Computed values

We ran MS2 on ZnCr2Se4 (space group Fd-3m, #227) and found that its spin moment of Cr is 2.76 μB. In experiments on it, the ordered moment is 3 μB (for Cr, 4.2 K). We ran PBE on Cr5Ge3 (space group I4/mcm, #140) and found that its spin moment of Cr is 1.59 μB.